Calculated properties

Calculations on the (100) face of tetragonal ordered Rb0.5Li0.5Cl (P4/nmm, no. 129) (7.1 Å film) with HSE06 yield a ⟨dNN⟩ of 2.591 Å, a slab thickness between the outermost nuclei of 5.057 Å and a shortest interatomic distance of 2.270 Å.
Calculations on a (110)-oriented film of ordered In0.5Ga0.5Bi (about 13 Å thick (on the ordered crystal's own axes), with As for the outermost Bi) with PBEsol yield a ⟨dNN⟩ of 2.781 Å, a distance between the outermost atomic planes of 10.44 Å and a separation between a replacement atom and the closest atom in the rest of the thin film of 2.493 Å.